Within PBEsol at r2SCAN's lattice, Ca incorporated on the Hf sublattice neighboring C incorporated on the O sublattice in monoclinic hafnium oxide (space group P2_1/c) (charge state +2, 3-fold coordinated O site, C1 symmetry) is found to have an average distance between the defect C atom and 2 neighboring O atoms of 1.317 angstrom.